DFT results

According to r²SCAN+rVV10, CsTi₂₁AlSn₆Bi₄ (Amm2) has a shear modulus of 22 GPa and a Young's modulus of 58 GPa. According to r2SCAN meta-GGA, CsSc₃Ir₁₁Sb₂ (P4/mmm) has a shear modulus of 58 GPa and a Young's modulus of 146 GPa. According to r2SCAN meta-GGA, Co₃IrSi₈ (Pm-3m) has a shear modulus of 63 GPa and a Young's modulus of 170 GPa. At the r²SCAN+rVV10 level, ScPd₂ (P6₂22) shows a shear modulus of 26 GPa and a Young's modulus of 73 GPa.